Simulation summary

We ran r2SCAN on Na7Pd2As in C2/m (no spin) and found that its density is 2.76 g/cm³, its cohesive energy is 2.03 eV/atom and its states at Fermi level is 0.341 per eV per atom.

We ran r2SCAN on SiP2 in Pnnm and found that its density is 3.10 g/cm³, its cohesive energy is 3.92 eV/atom and its states at Fermi level is 0.125 per eV per atom.

When CaDyReH6 in F-43m is calculated with r2SCAN, the density is 7.17 g/cm³ and the energy above competing phases is -82 meV/atom.

We ran r2SCAN+rVV10 on LiYAg2P2 in P-3m1 and found that its density is 5.95 g/cm³, its energy above competing phases is 90 meV/atom and its cohesive energy is 3.97 eV/atom.

When full-Heusler Ru2NbGa is calculated with r2SCAN, the density is 10.38 g/cm³, the energy above competing phases is -202 meV/atom, the cohesive energy is 6.05 eV/atom and the states at Fermi level is 0.04 per eV per atom.

When CaYPS in P4/mmm is calculated with r2SCAN, the density is 3.46 g/cm³, the energy above competing phases is 52 meV/atom and the cohesive energy is 5.25 eV/atom.

When Na2TlBS3 in Cm is calculated with r2SCAN+rVV10, the density is 3.94 g/cm³ and the cohesive energy is 3.70 eV/atom.

We ran r2SCAN on CuZnSb in F-43m and found that its density is 7.51 g/cm³, its energy above competing phases is 61 meV/atom, its cohesive energy is 2.67 eV/atom and its states at Fermi level is 0.25 per eV per atom.

We ran r2SCAN+rVV10 on HfSeIBr in Pnma and found that its density is 6.07 g/cm³ and its cohesive energy is 4.46 eV/atom.

We ran r2SCAN on La2YAlC in P4/mmm and found that its density is 5.02 g/cm³, its energy above competing phases is 61 meV/atom, its cohesive energy is 4.97 eV/atom and its states at Fermi level is 0.42 per eV per atom.

When TmTl8 in I4/mmm is calculated with r2SCAN, the density is 11.71 g/cm³, the energy above competing phases is 79 meV/atom and the states at Fermi level is 0.42 per eV per atom.

When BeV2O6 in C2 is calculated with r2SCAN+rVV10, the density is 2.13 g/cm³, the energy above competing phases is 76 meV/atom and the cohesive energy is 5.97 eV/atom.